Ru<sub>2</sub>NiAl<sub>3</sub> (#123), same cell size and shape as Ru<sub>2</sub>RhAl<sub>3</sub>
functional: AM05
average DOS within approximately ±0.2 eV of the Fermi level: 0.590 states/eV per atom